Formula, Method, Remark, Result
SiH2Cl adsorbed on Si/Ti-terminated C54-TiSi2(131) (axes a < b < c), r2SCAN+rVV10//rev-vdW-DF2, the same calculation in rev-vdW-DF2 missed its lab check, "formation energy (against SiH4(g), HCl(g) and H2(g)) -2.53 eV"
Ru(CH2C(CH)CH2)(CO)3 adsorbed on Al-terminated RuAl(100), RPBE//rev-vdW-DF2, the same calculation in rev-vdW-DF2 missed its lab check, "formation energy (against Ru(s), CH4(g), H2O(g) and H2(g)) 9.55 eV"
CH2CH adsorbed on the Rh(211) surface, optB88-vdW//rev-vdW-DF2, the same calculation in rev-vdW-DF2 missed its lab check, formation energy (against CH4(g) and H2(g)) 1.29 eV
CCHCHCC adsorbed on the Ru(0001) surface, optB88-vdW//rev-vdW-DF2, the same calculation in rev-vdW-DF2 missed its lab check, formation energy (against CH4(g) and H2(g)) 5.27 eV